DFT-r2SCAN gives an H atom (of a hydroxyl; nearest O at 0.967 and 2.72 Å; its O has In at 2.14 Å (which has 6 O), In at 2.17 Å (5 O)) at interstitial H (charge +1; as a hydroxyl; nearest metals In at 2.6 Å, In at 2.7 Å, Ga at 3.0 Å, Ga at 3.1 Å and Zn at 3.1 Å) in low-density amorphous InGaZnO4 (5.24 g/cm³) (remark: such values missed their lab check, which had only other elements; a learned potential made the glass) a ²H quadrupole coupling constant C_Q of 0.304 MHz and an asymmetry parameter η of the electric field gradient tensor of 0.01.